First-principles data

Calculations on Mg$_{16}$InAl$_{12}$ (I$\bar{4}$3m) with r2SCAN meta-GGA yield a 450 nm reflectance of 87 %, a 550 nm reflectance of 87 %, a 633 nm reflectance of 86 % and a 650 nm reflectance of 85 %.

Calculations on Sc$_{2}$RuGa$_{3}$ (P6$_{3}$/mmc) with r2SCAN meta-GGA yield a 450 nm reflectance of 49 %, a 550 nm reflectance of 53 %, a 633 nm reflectance of 53 % and a 650 nm reflectance of 53 %.

With r2SCAN meta-GGA, we obtain for Au5GeSb4 (I4/mmm) a 450 nm reflectance of 81 %, a 550 nm reflectance of 78 %, a 633 nm reflectance of 80 % and a 650 nm reflectance of 80 %.

With r2SCAN meta-GGA, we obtain for Zr$_{2}$NiAl (P$\bar{1}$) a 450 nm reflectance of 50 %, a 550 nm reflectance of 53 %, a 633 nm reflectance of 58 % and a 650 nm reflectance of 58 %.

Calculations on Ca$_{2}$Ir$_{4}$ZnAs$_{3}$ (P$\bar{4}$m2) with r2SCAN meta-GGA yield a 450 nm reflectance of 47 %, a 550 nm reflectance of 53 %, a 633 nm reflectance of 56 % and a 650 nm reflectance of 56 %.

With r2SCAN meta-GGA, we obtain for ZrPt$_{5}$Al (P4/mmm) a 450 nm reflectance of 64 %, a 550 nm reflectance of 61 %, a 633 nm reflectance of 59 % and a 650 nm reflectance of 59 %.

With r2SCAN meta-GGA, we obtain for FePtAl (Cmcm) a 450 nm reflectance of 47 %, a 550 nm reflectance of 55 %, a 633 nm reflectance of 61 % and a 650 nm reflectance of 62 %.

Calculations on beryllium (Be) (P6$_{3}$/mmc) with r2SCAN meta-GGA yield a 450 nm reflectance of 48 %, a 550 nm reflectance of 48 %, a 633 nm reflectance of 49 % and a 650 nm reflectance of 49 %.

With r2SCAN meta-GGA, we obtain for YPtAs (P6$_{3}$/mmc) a 450 nm reflectance of 39 %, a 550 nm reflectance of 43 %, a 633 nm reflectance of 44 % and a 650 nm reflectance of 44 %.

Calculations on Sn$_{5}$Te$_{6}$ (C2/m) with r2SCAN+rVV10 yield a 450 nm reflectance of 60 %, a 550 nm reflectance of 60 %, a 633 nm reflectance of 65 % and a 650 nm reflectance of 65 %.

Calculations on NaAgCu$_{2}$Se$_{2}$ (P$\bar{3}$m1) with r2SCAN meta-GGA yield a 450 nm reflectance of 34 %, a 550 nm reflectance of 28 %, a 633 nm reflectance of 27 % and a 650 nm reflectance of 27 %.

Calculations on CaYRhPt (P4mm) with r2SCAN meta-GGA yield a 450 nm reflectance of 45 %, a 550 nm reflectance of 62 %, a 633 nm reflectance of 68 % and a 650 nm reflectance of 69 %.

Calculations on In$_{5}$Sn (C2/m) with r2SCAN meta-GGA yield a 450 nm reflectance of 86 %, a 550 nm reflectance of 84 %, a 633 nm reflectance of 83 % and a 650 nm reflectance of 82 %.

With r2SCAN meta-GGA, we obtain for ZrNi4Zn (F-43m) a 450 nm reflectance of 50 %, a 550 nm reflectance of 53 %, a 633 nm reflectance of 63 % and a 650 nm reflectance of 63 %.

Calculations on Zr$_{2}$GaN (R3m) with r2SCAN meta-GGA yield a 450 nm reflectance of 49 %, a 550 nm reflectance of 50 %, a 633 nm reflectance of 51 % and a 650 nm reflectance of 50 %.

With r2SCAN meta-GGA, we obtain for YNi$_{5}$Zn$_{7}$ (Imm2) a 450 nm reflectance of 57 %, a 550 nm reflectance of 59 %, a 633 nm reflectance of 62 % and a 650 nm reflectance of 63 %.

Calculations on Zr$_{6}$GaP$_{2}$ (P$\bar{6}$2m) with r2SCAN meta-GGA yield a 450 nm reflectance of 41 %, a 550 nm reflectance of 59 %, a 633 nm reflectance of 64 % and a 650 nm reflectance of 64 %.

Calculations on Mg$_{3}$Pd$_{4}$Ga$_{4}$ (Immm) with r2SCAN meta-GGA yield a 450 nm reflectance of 62 %, a 550 nm reflectance of 73 %, a 633 nm reflectance of 74 % and a 650 nm reflectance of 74 %.

Calculations on Lu$_{6}$MoSb$_{2}$ (P$\bar{6}$2m) with r2SCAN+rVV10 yield a 450 nm reflectance of 44 %, a 550 nm reflectance of 53 %, a 633 nm reflectance of 52 % and a 650 nm reflectance of 51 %.

With r2SCAN meta-GGA, we obtain for VCu$_{2}$ (I4/mmm) a 450 nm reflectance of 54 %, a 550 nm reflectance of 52 %, a 633 nm reflectance of 55 % and a 650 nm reflectance of 56 %.

Calculations on HgCdPo$_{2}$ (R3m) with r2SCAN+rVV10 yield a 450 nm reflectance of 32 %, a 550 nm reflectance of 37 %, a 633 nm reflectance of 40 % and a 650 nm reflectance of 40 %.

With r2SCAN meta-GGA, we obtain for NbRhIrCu (F$\bar{4}$3m) a 450 nm reflectance of 61 %, a 550 nm reflectance of 53 %, a 633 nm reflectance of 55 % and a 650 nm reflectance of 55 %.

With r2SCAN meta-GGA, we obtain for YAu$_{2}$Al$_{2}$ (P4/nmm) a 450 nm reflectance of 45 %, a 550 nm reflectance of 46 %, a 633 nm reflectance of 57 % and a 650 nm reflectance of 59 %.

With r2SCAN meta-GGA, we obtain for FeNp$_{2}$N$_{3}$ (Immm) a 450 nm reflectance of 32 %, a 550 nm reflectance of 34 %, a 633 nm reflectance of 37 % and a 650 nm reflectance of 38 %.

Calculations on DyCuPb (P6$_{3}$/mmc) with r2SCAN meta-GGA yield a 450 nm reflectance of 39 %, a 550 nm reflectance of 47 %, a 633 nm reflectance of 59 % and a 650 nm reflectance of 61 %.

With r2SCAN meta-GGA, we obtain for Nb$_{2}$WMn (P4/mmm) a 450 nm reflectance of 56 %, a 550 nm reflectance of 62 %, a 633 nm reflectance of 64 % and a 650 nm reflectance of 65 %.

Calculations on TiTaMnFe (F$\bar{4}$3m) with r2SCAN meta-GGA yield a 450 nm reflectance of 62 %, a 550 nm reflectance of 58 %, a 633 nm reflectance of 57 % and a 650 nm reflectance of 57 %.

Calculations on Sr$_{2}$Ni$_{3}$AuSb$_{4}$ (P$\bar{4}$m2) with r2SCAN meta-GGA yield a 450 nm reflectance of 37 %, a 550 nm reflectance of 36 %, a 633 nm reflectance of 41 % and a 650 nm reflectance of 44 %.

Calculations on Mg2RhPt3Si4 (P-4m2) with r2SCAN meta-GGA yield a 450 nm reflectance of 54 %, a 550 nm reflectance of 53 %, a 633 nm reflectance of 56 % and a 650 nm reflectance of 58 %.

With r2SCAN meta-GGA, we obtain for Ca2Pt2Cu (Immm) a 450 nm reflectance of 42 %, a 550 nm reflectance of 43 %, a 633 nm reflectance of 45 % and a 650 nm reflectance of 45 %.

Calculations on Au$_{5}$Bi$_{6}$ (C2/m) with r2SCAN+rVV10 yield a 450 nm reflectance of 72 %, a 550 nm reflectance of 72 %, a 633 nm reflectance of 74 % and a 650 nm reflectance of 74 %.

Calculations on Er3Pd8Sb4 (Fm-3m) with r2SCAN meta-GGA yield a 450 nm reflectance of 40 %, a 550 nm reflectance of 40 %, a 633 nm reflectance of 43 % and a 650 nm reflectance of 43 %.